DFT (PBEsol) predicts that ZrTaHf2 (Fm-3m) has a bulk elastic modulus of 123 GPa.